Crystal	Space group	Theory	Remark	ΔHf [eV atom⁻¹]
orthorhombic MgAgZn2Te4	No. 40	SOGGA	-	-0.29
Sn5C2Si3	Imm2	vdW-DF2	-	0.77
monoclinic BaHfSb2O8	No. 12	HSE06	-	-2.17
tetragonal Hf3ScAs2	No. 115	PBEsol	-	-0.78
triclinic In4Bi2Se9	No. 2	MACE-MPA-0+D3(BJ) (machine-learned potential)	-	-0.50
orthorhombic In3Al2P3Sb2	No. 44	mBEEF	-	-0.32
trigonal B4P2AsSb	No. 156	PET-OMAD-S (machine-learned potential)	-	-0.03
rhombohedral Sn7Ge2Si5	No. 160	BEEF-vdW	doubtful: it includes the strain energy of another functional's geometry	0.16
tetragonal MgCu8	No. 139	PET-OMAD-S (machine-learned potential)	-	-0.01
rhombohedral Mg2CdCu4O7	No. 160	r²SCAN	-	-1.27
hexagonal Co4NiCu	No. 174	HSE06	doubtful: it includes the strain energy of another functional's geometry	0.07
triclinic Al4S4BrClI2	No. 1	PET-OMAD-S (machine-learned potential)	doubtful: it includes the strain energy of another functional's geometry	-1.06
SrAuP	I-4m2	LDA	-	-0.91
trigonal Sn2Ge3C	No. 156	PBEsol	-	0.41
Sc2Cu4SiGeC2	Amm2	r²SCAN	-	-0.12
tetragonal AuCd2InSe4	No. 121	PET-OMAD-S+D3(BJ) (machine-learned potential)	-	-0.31